| Crystal | Space group | observed | Functional | Result |
|---|---|---|---|---|
| In4Ga2PSb5 | P3m1, trigonal | - | GGA-PBEsol | D_calc 5.534 g cm⁻³; mean nearest-neighbour (NN) spacing 2.663 angstrom; length of lattice vector a 4.424 angstrom; unit-cell parameter c 21.93 angstrom; mean distance between the phosphorus site and the 4 closest atoms 2.588 angstrom |
| L12 Ti3Al | Pm-3m | Ti3Al (D0_19, P63/mmc): density 4.1 g/cm³ | GGA-PBEsol | D_calc 4.411 g cm⁻³; mean nearest-neighbour (NN) spacing 2.832 angstrom; length of lattice vector a 4.004 angstrom; mean distance between the titanium site and the 12 closest atoms 2.832 angstrom |
| zinc-blende HgS | - | density 7730 kg/m³ (β, 298 K), a = 5.84 Å (β, zincblende, 298 K) | GGA-PBEsol | D_calc 7.566 g cm⁻³; mean nearest-neighbour (NN) spacing 2.550 angstrom; length of lattice vector a 5.889 angstrom; mean distance between the sulfur site and the 4 closest atoms 2.550 angstrom |
| WZrS2Te2 | P-6m2, hexagonal | - | PBE+D3(BJ) | D_calc 7.653 g cm⁻³; mean nearest-neighbour (NN) spacing 2.690 angstrom; length of lattice vector a 3.282 angstrom; unit-cell parameter c 13.83 angstrom; mean distance between the zirconium site and the 6 closest atoms 2.943 angstrom |
| InGaSe3 | P6_3/mmc, hexagonal | - | GGA-PBE | D_calc 5.407 g cm⁻³; mean nearest-neighbour (NN) spacing 2.629 angstrom; length of lattice vector a 4.253 angstrom; unit-cell parameter c 16.53 angstrom; average distance from the Se site to the atoms in its nearest-neighbour shell 2.711 angstrom |
| VW3Si4 | Pmm2, orthorhombic | - | GGA-PBEsol | D_calc 10.38 g cm⁻³; mean nearest-neighbour (NN) spacing 2.489 angstrom; length of lattice vector a 3.045 angstrom; lattice parameter b 7.186 angstrom; unit-cell parameter c 5.223 angstrom; mean distance between the vanadium site and the 12 closest atoms 2.752 angstrom |
| Co3PO4F3 | R3, rhombohedral | - | GGA-PBE | D_calc 3.329 g cm⁻³; mean nearest-neighbour (NN) spacing 1.772 angstrom; length of lattice vector a 11.92 angstrom; unit-cell parameter c 4.000 angstrom; mean distance between the cobalt site and the 4 closest atoms 2.030 angstrom |
| Ba2CaNb3O9 | Cmmm, orthorhombic | - | GGA-PBEsol | D_calc 6.179 g cm⁻³; mean nearest-neighbour (NN) spacing 2.181 angstrom; length of lattice vector a 5.735 angstrom; lattice parameter b 17.14 angstrom; unit-cell parameter c 4.032 angstrom; mean distance between the niobium site and the 6 closest atoms 2.022 angstrom |
| Sn | Fmmm | Sn (white, tetragonal, I41/amd): density 7.31 g/cm³ (298 K) | rev-vdW-DF2 | D_calc 7.167 g cm⁻³; mean nearest-neighbour (NN) spacing 3.248 angstrom; length of lattice vector a 4.304 angstrom; lattice parameter b 4.866 angstrom; unit-cell parameter c 5.253 angstrom; shortest interatomic distance involving Sn 3.248 angstrom |
| HfSi3C2Ge2 | P3m1, trigonal | - | rVV10 | D_calc 5.771 g cm⁻³; mean nearest-neighbour (NN) spacing 2.133 angstrom; length of lattice vector a 3.238 angstrom; unit-cell parameter c 13.69 angstrom; average distance from the Hf site to the atoms in its nearest-neighbour shell 2.252 angstrom |
| Cs2Mg2SbBi | P4mm, tetragonal | - | GGA-PBE | D_calc 4.614 g cm⁻³; mean nearest-neighbour (NN) spacing 3.286 angstrom; length of lattice vector a 5.026 angstrom; unit-cell parameter c 9.193 angstrom; mean distance between the cesium site and the 9 closest atoms 4.010 angstrom |
| Hg3Bi2 | Pn-3m, cubic | - | GGA-PBE | D_calc 9.400 g cm⁻³; mean nearest-neighbour (NN) spacing 3.081 angstrom; length of lattice vector a 7.116 angstrom; mean distance between the bismuth site and the 6 closest atoms 3.081 angstrom |